Formula  System  Method  Remark  Result
hydroxylated α-cristobalite SiO2(101) with 4.9 single silanols per nm²  reaction O-SiMe3* + BCl3 → O-BCl2* + SiMe3Cl (inhibitor's displacement; following O-H* + SiMe3(NMe2) → O-SiMe3* + HNMe2; the grafted Si is bonded to one O of the surface), 1.63 nm² surface cell  RPBE//r2SCAN+rVV10  not checked against measurements  activation barrier (from the adsorbed state) 2.29 eV; transition-state energy (relative to the separated reactants) 2.65 eV; reverse barrier (from the adsorbed products) 2.79 eV; overall barrier (largest rise from any state to a later one, desorption included) 2.65 eV
clean Si(001)-2x1  reaction SiCl4(g) → SiCl3* + Cl* (dissociative adsorption; the two halves go to the two atoms of one dimer) at whichever two nearby dimer atoms give the lowest path (bare Si and bare Si), 2.36 nm² surface cell  HSE06-D3(BJ)//r2SCAN+rVV10  r2SCAN+rVV10 missed its lab check on barriers  activation barrier (from the adsorbed state) 0.28 eV; transition-state energy (relative to the separated reactants) -0.33 eV; reverse barrier 2.47 eV; overall barrier (largest rise from any state to a later one) 0.28 eV
clean (2×1)-reconstructed Si0.5Ge0.5(001) under −2.0% epitaxial strain, matched to Si  reaction SiH2Cl2(g) → SiHCl2* + H* (dissociative adsorption; SiHCl2 goes to the Si atom and H to the Ge atom) at the two atoms of one dimer (bare Si and bare Ge), 2.36 nm² surface cell  RPBE//r2SCAN+rVV10  r2SCAN+rVV10 missed its lab check on barriers; one random arrangement of the alloy  activation barrier (from the adsorbed state) 0.50 eV; transition-state energy (relative to the separated reactants) 0.62 eV; reverse barrier 1.82 eV; overall barrier (largest rise from any state to a later one) 0.62 eV
a-Si3N4 with an areal density of 4.3 per nm² for NH2 and 4.3 per nm² for NH  reaction hexyne → C6H10* (in which the surface's Si-N bond parts; hexyne = 3-hexyne), 1.16 nm² supercell  optB88-vdW//r2SCAN+rVV10  r2SCAN+rVV10 missed its lab check on barriers; its edge-sharing tetrahedra may be unusually reactive; one patch of a glass that a learned potential made; the adsorbed and transition states count from slightly different forms of the surface; the reference surface relaxed to a lower form; the slab has a lower form; the surface rearranged as it relaxed  activation barrier (from the adsorbed state) 1.91 eV
clean monoclinic HfO2(-111) surface  ligand transfer O* + NbF5 → O-NbF4* + F*, which hands F to a top Hf atom (originally bonded to 6 O), 1.31 nm² surface cell  rev-vdW-DF2//r2SCAN+rVV10  not checked against measurements; a higher saddle may lie on the way  activation barrier (from the adsorbed state) 0.45 eV; transition-state energy (relative to the separated reactants) -2.50 eV; reverse barrier 0.33 eV
otherwise H-passivated Ge(110) surface  reaction SiH2Cl2(g) → SiH2Cl* + Cl* (dissociative adsorption) at two bonded surface atoms (bare Ge and bare Ge), 1.36 nm² surface cell  RPBE//r2SCAN+rVV10  r2SCAN+rVV10 missed its lab check on barriers  activation barrier (from the adsorbed state) 0.61 eV; transition-state energy (relative to the separated reactants) 0.84 eV; reverse barrier 1.35 eV; overall barrier (largest rise from any state to a later one) 0.84 eV